HSE06-D3(BJ)//r2SCAN+rVV10 gives the reaction O-Sn(tBu)(NMe2)2* + NH3 → O-Sn(tBu)(NH2)(NMe2)* + HNMe2 (co-reactant's ligand exchange; following O-H* + Sn(tBu)(NMe2)3 → O-Sn(tBu)(NMe2)2* + HNMe2; the grafted Sn is bonded to one O of the surface) on (101) face of α-cristobalite (SiO₂) bearing 4.9 single silanols (≡Si–OH) per square nanometre (1.63 nm² cell) an energy of the slab's lowest unoccupied state relative to the vacuum level after reaction and removal of any gas-phase product of -1.32 eV.
HSE06-D3(BJ)//r2SCAN+rVV10 predicts that the reaction GeH3SiH3(g) + H* → SiH3* + GeH4(g) (exchange with a surface group; the molecule's Si atom gives one of its own H atoms to the leaving group, and takes the surface's) at a surface Si atom on H-terminated Si(001)-(2×1) (2.36 nm² cell) (remark: its k-points omit Γ, so the gap may be too wide) has an energy of the slab's lowest unoccupied state relative to the vacuum level after reaction and removal of any gas-phase product of -3.22 eV.